Calculated properties

We ran r2SCAN on a (100)-oriented YbGa₂Al₂ surface (I4/mmm, tetragonal) (d_slab = 6.2 Å) (remark: doubtful) and found that its density of states within about 0.2 eV of the Fermi level is 2.205 states/eV per atom.
When a neutral Te-on-Co antisite in CoGeTe (Pbca) (24-atom cell) is calculated with PBEsol (remark: doubtful), the net spin moment of the cell is 0.223 μB and the largest spin moment on one atom is 0.049 μB.
We ran PBEsol on ScVSb (Pnma, orthorhombic) and found that its density of states within about 0.4 eV of the Fermi level is 0.692 states/eV per atom.
We ran HSE06 on Ag incorporated on the Ni sublattice (AgNi) in NiZnAs (F4̄3m, cubic) (sublattice concentration 1/8) (remark: doubtful: it includes the strain energy of another functional's geometry) and found that its substitution energy is 1.22 eV.